DFT results

tetragonal RhMn5 (P4/mmm) by PBEsol+SOC => density of electronic states g(E) within roughly 0.2 eV on either side of the Fermi level 1.502 states/eV per atom, maximum atom-resolved spin moment 3.512 μB, maximum on-site orbital magnetic moment (absolute value) 0.016 μB
trigonal V2ErTl3O8 (P-3m1) by mBEEF => maximum atom-resolved spin moment 2.797 μB
GdCdAsO (P4/nmm), -1.6% biaxial strain in the (001) plane by HLE17 => maximum atom-resolved spin moment 6.576 μB
triclinic C18H12N6NiS4 (P-1), at p = 4 GPa by r2SCAN+D3(BJ) (remark: without LO-TO splitting) => maximum zone-center phonon frequency (no LO-TO splitting) 3387 1/cm
tetragonal PbIn2Ca (P4/mmm) by HSE => formation energy -0.3 eV atom⁻¹
orthorhombic Pb2MoTi3 (Cmmm) by r2SCAN-L => density of electronic states g(E) within roughly 0.2 eV on either side of the Fermi level 0.844 states/eV per atom
monoclinic Zn2MgCd3Se5Te (Cm) by GGA-PBEsol => V/N 27 Å^3/atom
rhombohedral Zr4SiN5 (R-3m) by optPBE-vdW => density of electronic states g(E) within roughly 0.2 eV on either side of the Fermi level 0.370 states/eV per atom